Calculations on NiAs-type BaO (P63/mmc) (+0.5% biaxial strain in the (0001) plane) with rigid-ion Morse (force field) yield a volume per atom of 21.0 Å3/atom.
With PBEsol, we obtain for Al4CdO8Zn (No. 216) a bulk elastic modulus of 194 GPa.